- bare monoclinic HfO2(001), Cl atom (bonded to 2 Hf of the surface) of reacted TaCl5 (split into Cl4Ta (on Hf and O) and Cl (on Hf)), coverage 0.95 per nm²: PBEsol ΔSCF on r²SCAN+rVV10 geometries (remark: not checked against measurements; the surface is metastable, as it has a lower form; other products may be lower) EB(Cl 2p3/2) minus mean EB of the 5 Cl bonded to Ta in gaseous TaCl5 -1.61 eV